Calculated properties

Crystal; Space group; Method; Result
GaMo3N5; Cm; r2SCAN; energy of formation -0.33 eV per atom
Mn4GeSe2; I4/mmm; derived from the RPA on the spins' coupling (on r2SCAN+U's orbitals); lead of the best antiparallel order over parallel spins by the RPA 398 meV per magnetic atom
Cu3AuTe2; I4132; r2SCAN+rVV10; "density 9.37 g/cm³; energy above competing phases 156 meV/atom; cohesive energy 3.45 eV/atom"
V2Fe4BeSi; P4/mmm; PBEsol; bulk modulus 266 GPa